With rev-vdW-DF2, we obtain for the reaction Sc(cyclo[C(CH2)CHCHCHCH])(MeCp)* → Sc(MeCp)* + cyclo[C(CH2)CHCHCHCH]* on Sc/Si-terminated ScSi(010) (axes c < a < b) (remark: this method puts whole depositions too far uphill) a reaction energy for separately adsorbed reactants and products of 0.82 eV.